Computed values

Crystal	Space group	Case	Functional	Result
MgVF6	C2/m	+1% biaxial strain in the (100) plane	DFT-HSE06	volume 14.4 Å³ per atom
CaNi₂GeSi	P4/nmm	keeping the CaPt₂GeSi lattice	rVV10	DOS near E_F (about ±0.2 eV) 0.679 states/eV per atom